Calculated properties

Sb4ScBi3Se6Te6 (space group Pm); rev-vdW-DF2; hole conductivity effective mass (directional harmonic mean): 0.238 m0; formation energy referenced to the R3m phases of Sb$_2$Sc$_2$Se$_3$Te$_3$ and Sb$_2$Bi$_2$Se$_3$Te$_3$: 9.699 meV per atom
Cr$_7$Nb (space group C2/m); HSE06; volume per atom: 11.9 Å³ per atom
VMoO$_5$ (vanadyl molybdate) (space group P4/n), K$_{Mo}$ center, 1 in 4; PBEsol (remark: doubtful); near-Fermi-level density of states (DOS, window half-width ≈ 0.4 eV): 0.409 states/eV per atom; total spin moment m$_s$ of the cell: 0.995 μB
SnAl$_2$Sr$_3$Ge (space group Imm2), Al$_{Sn}^{0}$ center, 35-atom cell, from the pure elements; r2SCAN+rVV10 (remark: doubtful: it includes the strain energy of another functional's geometry); ΔE$_f$: 1.26 eV
Ti2C (space group P-3m1), (10-10) surface, 10.5 Å film; AM05; E$_{surf}$: 2.85 J/m²
Ag7Cu2 (space group C2/m), (100) surface, 17.3 Å film; PET-MAD-S 1.6 (machine-learned potential); E$_{surf}$: 1.30 J/m²
WCo4Rh4 (space group Cm); r2SCAN+rVV10; near-Fermi-level density of states (DOS, window half-width ≈ 0.4 eV): 0.914 states/eV per atom; spin polarisation near the Fermi level: -48.05 %; maximum spin magnetic moment on a single atom: 2.044 μB
full-Heusler AlCo$_2$Mn, Fe$_{Mn}$ center, 1 in 8; r2SCAN; substitutional energy: -0.15 eV
RuAsTe (space group P2$_1$/c), (001) surface plane, 11.7 Å film; LDA (remark: doubtful: it includes the strain energy of another functional's geometry); E$_{surf}$: 1.29 J/m²
SrPdInGa3 (space group Cmcm); PET-OMat-S (machine-learned potential); volume per atom: 21.7 Å³ per atom
TiHf$_2$Se$_4$Te$_2$ (space group C2/m), La$_{Hf}$ center, 1 in 6; HSE06+D3(BJ) (remark: doubtful: it includes the strain energy of another functional's geometry); substitutional energy: 0.21 eV
orthorhombic YFO, (001) surface plane, 10.3 Å film; HSE06 (remark: doubtful: the run may have ended in a false, metastable or unconverged electronic or spin state); maximum spin magnetic moment on a single atom: 3.913 μB
Ni$_4$CaGe$_6$ (space group I-42m), (001) surface plane, 13.1 Å film; PBEsol; work function: 4.42 eV
ULi$_2$N$_2$ (space group P-3m1), C$_{N}$ center, 1 in 18; MS-PBEl; near-Fermi-level density of states (DOS, window half-width ≈ 0.4 eV): 0.767 states/eV per atom; spin polarisation near the Fermi level: 76.76 %; total spin moment m$_s$ of the cell: 16.99 μB; maximum spin magnetic moment on a single atom: 1.865 μB
GaNbTa$_2$N (space group Cmc2$_1$); PBEsol; heat of formation: -0.76 eV/atom
ordered In$_{0.75}$Ga$_{0.25}$P (space group I-42m), (100) surface plane, 11.5 Å film; MS-PBEl; valence band maximum below the vacuum level: 5.35 eV
Ge$_2$Bi$_2$Te$_5$ (space group R3m); HSE06; calculated widest gap in the density of states around E$_F$: 0.445 eV; calculated occupied-unoccupied gap: 0.445 eV
CsI$_4$ (space group P2$_1$/c), (001) surface plane, 5.1 Å film; r2SCAN; CBM depth below vacuum: 3.79 eV
Cu$_5$ZrSc$_4$ (space group P4/mmm); MS-B86bl; near-Fermi-level density of states (DOS, window half-width ≈ 0.4 eV): 0.824 states/eV per atom
SnAgPd$_2$ (space group Fm-3m), (110) surface plane, 4.5 Å film; HSE06 (remark: doubtful: it includes the strain energy of another functional's geometry); E$_{surf}$: 0.91 J/m²
AlCsH$_2$ (space group Cmcm); PBEsol (remark: without LO-TO splitting); highest phonon wavenumber at q = 0 (without LO–TO splitting): 1576 1/cm
Zr3NbO (space group R-3m), F substituting for O, 1 in 7; r2SCAN; a: 6.357 angstrom; c-axis length: 7.790 angstrom; average of the 6 shortest interatomic distances from the doping site: 2.309 angstrom; ΔV/V (per-atom volumes): 0.625 %
Co2Pt2Cu5 (space group Imm2); PBEsol; heat of formation: 0.00 eV/atom
Zn$_2$Ba (space group Imma), (110) surface plane, 10.5 Å film; AM05; near-Fermi-level density of states (DOS, window half-width ≈ 0.2 eV): 0.617 states/eV per atom
SnGe9Si6 (space group R3m); r2SCAN; calculated widest gap in the density of states around E$_F$: 0.440 eV; calculated occupied-unoccupied gap: 0.440 eV
ordered In$_{0.5}$Al$_{0.5}$S (space group C2), (100) surface plane, 10.0 Å film; optB88-vdW (remark: doubtful: it includes the strain energy of another functional's geometry); E$_{surf}$: 0.27 J/m²
Al₃MnY₃Ge₂ (space group P6̄2m, No. 189); PBEsol; a: 6.889 angstrom; c-axis length: 4.170 angstrom; crystal density: 5.308 g cm⁻³; average nearest-neighbor distance: 2.713 angstrom; mean interatomic distance between germanium and its 9 nearest neighbouring atoms: 2.871 angstrom
VTlCs$_2$Se$_4$ (space group I-42m); LDA; calculated widest gap in the density of states around E$_F$: 1.524 eV; calculated occupied-unoccupied gap: 1.524 eV
Cd$_3$MgS$_2$Se$_2$ (space group R3m), V$_{Mg}^{0}$ center, 32-atom cell, from the pure elements; PET-OMat-S (machine-learned potential); ΔE$_f$: 4.98 eV
SnSe3 (space group P21/m), (100) surface, 11.1 Å film; LDA; valence band maximum below the vacuum level: 4.93 eV
CuInTe$_2$ (copper indium ditelluride) (space group I-42d), Bi$_{Cu}$ center, 1 in 8; optB88-vdW (remark: doubtful: it includes the strain energy of another functional's geometry); substitutional energy: 1.74 eV
Pt$_2$MoS$_5$Te (space group Cm); r2SCAN+rVV10; hole conductivity effective mass (directional harmonic mean): 0.817 m0